{"compound": "amorphous In-Ga-Zn oxide (In:Ga:Zn = 2:3:1)", "system": "O atom (neighbours Ga at 1.85 Å (which has 5 O), Zn at 2.11 Å (4 O), In at 2.14 Å (4 O), Zn at 2.16 Å (4 O); 3.32 Å from the defect) at an O vacancy (charge +1; the missing O was bonded to 1 In, 1 Ga and 1 Zn; nearest metals In at 1.9 Å, Zn at 2.3 Å, Ga at 2.6 Å, In at 3.0 Å and In at 3.2 Å)", "method": "LAK on r2SCAN geometries", "remark": "a learned potential made the glass; this form is never the stable one in HSE06", "integrated s spin density within the atom's PAW sphere [electrons]": 0.004, "α minus β p-electron population in the atom's PAW sphere [electrons]": 0.047}
{"compound": "non-crystalline Ga2O3", "system": "Ga atom (neighbours O at 1.86, 1.88, 1.88 and 1.90 Å; nearest metal Ga at 2.89 Å; 4.12 Å from the defect) at an O vacancy holding one H (charge 0; as H on metal; the missing O was bonded to 2 Ga; nearest metals Ga at 1.2 Å, Ga at 2.2 Å, Ga at 3.2 Å, Ga at 3.5 Å and Ga at 3.5 Å)", "method": "LAK on r2SCAN geometries", "remark": "a learned potential made the glass; this form is never the stable one in HSE06", "integrated s spin density within the atom's PAW sphere [electrons]": 0.005, "α minus β p-electron population in the atom's PAW sphere [electrons]": 0.004, "spin-up minus spin-down d occupation in the atom's PAW sphere [electrons]": 0.000}